First-principles data

| Crystal | Symmetry | Case | Method | Electron effective mass [m_e] |
|---|---|---|---|---|
| ZrAsBr | P3m1, no. 156 | free-standing 2D crystal, 1 ML | PW91 | 1.73 |